DFT results

compound; case; method; remark; log₁₀ of the barrier-crossing rate (s⁻¹ per free site) from the gas phase at 250 °C and 1 Torr; log₁₀ of the barrier-crossing rate (s⁻¹ per free site) from the gas phase at 600 °C and 1 Torr; log10 of the rate constant in s⁻¹ for reaction from the adsorbed state at 25 °C; log10 of the rate constant in s⁻¹ for reaction from the adsorbed state at 250 °C; log10 of the rate constant in s⁻¹ for reaction from the adsorbed state at 600 °C
noncrystalline SiO2 surface with 4.1 OH per 100 Å²; "etch step (*O)2Si(OH)2 + H2O(g) → (*O)Si(OH)3 + *OH (H2O breaking the Si-O back bond; once the site has reacted with 1 H2O), at the Si that starts bonded to O at 1.61, O at 1.63, O at 1.63 and O at 1.63 Å, whose 1.63 Å bond breaks, 1.45 nm² cell"; transition-state theory on RPBE//r²SCAN+rVV10; "r2SCAN+rVV10 missed its lab check on barriers; one patch of a glass that a learned potential made; one site of one small amorphous model; the surface is metastable, as it has a lower form"; -13.1; -7.2; -18.4; -5.4; 1.5